Computed values

optB86b-vdW on r²SCAN geometries run on tantalum in Im3̄m, cubic, Ag interstitial defect (remark: not checked against measurements) finished: solution energy (against bulk Ag) = 5.43 eV
HSE06 on r²SCAN geometries run on Co atom dissolved interstitially in amorphous Si₂N₂O, charge state q = 0, lowest-energy site per supercell, averaged over supercells (remark: not checked against measurements; a learned potential made the glass; the guest binds to a flaw of the glass in some cells; the glass settled further in some cells) finished: solution energy (against a free Co atom) = -2.04 eV
r²SCAN run on Pb atom dissolved interstitially in amorphous InGaZnO₄, q = +3, E_F = E_g/2 above the VBM, average of the lowest-energy sites of all cells (remark: not checked against measurements; a learned potential made the glass) finished: solution energy (against bulk Pb) = -0.88 eV, solution energy (against a free Pb atom) = -3.69 eV
RPBE on r²SCAN geometries run on diniobium nitride in P3̄1m, trigonal, Al on the N site, lowest-energy inequivalent site (remark: not checked against measurements) finished: solution energy (against bulk Al and N2) = 5.87 eV
r²SCAN+rVV10 run on a-SiC:H with 42 at.% H (modeled as Si₄₀C₄₄H₆₀), one NO molecule, most stable site in a single supercell, center 2.46 Å from the nearest unperturbed host atom, shortest guest–host distance d(O–H) = 2.46 Å (remark: not checked against measurements; the glass is a bond-switching model; the search can miss sites where the gas takes an electron or reacts) finished: solution energy (from the free gas, negative if bound) = -0.31 eV, zero-point correction to the solution energy = 0.03 eV
r²SCAN run on cobalt aluminide in Pm3̄m, cubic, O at a vacancy trap on the Al sublattice, O with 1 Co and 4 Al neighbors, one Co having left its site to become an antisite on the Al sublattice, including vacancy formation, O and Al chemical potentials from gaseous O₂ and pure Al (remark: not checked against measurements; run without spin, though r2SCAN would give the crystal moments; run without spin, though it lies lower with spin) finished: solution energy (without zero-point energy) = 1.48 eV, solution energy (with zero-point energy) = 1.50 eV
r²SCAN run on hafnium carbide in Fm3̄m, cubic, Cu on the C site (remark: not checked against measurements) finished: solution energy (against bulk Cu and diamond) = 3.63 eV
r²SCAN on r²SCAN+rVV10 geometries run on bond-switching model of amorphous SiO₂ at normal density, one CH4 molecule, most stable site in a single supercell, center 3.07 Å from the nearest unperturbed host atom, shortest guest–host distance d(H–O) = 2.56 Å (remark: not checked against measurements; the glass is a bond-switching model) finished: solution energy (from the free gas, negative if bound) = -0.03 eV
RPBE on r²SCAN geometries run on molybdenum disilicide in I4/mmm, tetragonal, Ru on the Si site, rich limits from the elemental reference phases or the onset of spontaneous vacancy formation, neglecting secondary compound phases (remark: not checked against measurements; may not be converged with the cell's size) finished: solution energy (Mo-rich, Ru from bulk Ru) = 2.53 eV, solution energy (Si-rich, Ru from bulk Ru) = 3.22 eV
r²SCAN+rVV10 on rescaled r²SCAN geometries run on zirconium nitride in Fm3̄m, cubic, F interstitial defect, most favorable position, F surrounded by 4 Zr and 4 N atoms, with respect to F in gaseous F₂ (remark: not checked against measurements) finished: solution energy (without zero-point energy) = -0.32 eV, solution energy (with zero-point energy from r2SCAN) = -0.25 eV
PBE0-D3(BJ) on r²SCAN+rVV10 geometries run on amorphous phase of HfO₂, one H2O molecule, most stable site in a single supercell, center 2.45 Å from the nearest unperturbed host atom, shortest guest–host distance d(H–O) = 1.56 Å (remark: not checked against measurements; a learned potential made the glass; for the intact gas, which may also react with the glass) finished: solution energy (from the free gas, negative if bound) = -1.20 eV
DD-PBE0 on r²SCAN geometries run on extra Ru atom in organosilicate low-k glass (SiCOH) with one methyl group bonded to each Si, q = -1, E_F = E_g/2 above the VBM, average of the lowest-energy sites of all cells (remark: not checked against measurements; the glass is a bond-switching model) finished: solution energy (against a free Ru atom) = 1.59 eV